polar orthorhombic (Pca21) HfO₂ with S on 3.12% of the anion sites, Hf₃₂O₆₂S₂ cell at zero stress, coherent polarization reversal in which polar layers become spacers and vice versa by r²SCAN (remark: the same calculation in r2SCAN+rVV10 missed its lab check; real films switch at far lower fields) -> forward-switching intrinsic Ec, from the steepest gradient of the energy–polarization path 18.9 MV/cm, ideal coercive field from the steepest point of the switching energy profile, backward 17.8 MV/cm